MoP [P63/mmc] by DFT (LDA) => electronic DOS in a window of about ±0.4 eV centered on the Fermi energy 0.413 states/eV per atom
PbGeSSe [Pmn21], (100) slab, 10.2 Å film by DFT-PBEsol => ionization potential 4.46 eV